DFT results

HfZr3CN3 in P4mm was studied in HSE12, where its density of states within about 0.4 eV of the Fermi energy equals 0.234 states/eV per atom. An antimony substitutional (Sb_Ag) in hcp Ag in P63/mmc (5.56% Sb doping) was studied in hybrid DFT (HSE06), where its density of states within about 0.4 eV of the Fermi energy equals 0.256 states/eV per atom. Ni8B3C in P422 was studied in DFT (PBEsol), where its density of states within about 0.4 eV of the Fermi energy equals 0.627 states/eV per atom, its polycrystalline shear modulus in the Voigt-Reuss-Hill approximation equals 93.61 GPa, its polycrystalline Young's modulus (Hill) equals 252.8 GPa, its largest normal-mode wavenumber at the simulation cell's Brillouin-zone center equals 561.5 cm^-1, its Poisson's ratio from the Hill-averaged bulk and shear moduli equals 0.350 and its speed of sound (longitudinal, polycrystalline) equals 6.941 km/s. Substitutional aluminum on the zinc site (Al_Zn) in RhZnSn in F-43m (1 out of 8) was studied in r2SCAN+rVV10, where its density of states within about 0.4 eV of the Fermi energy equals 0.435 states/eV per atom.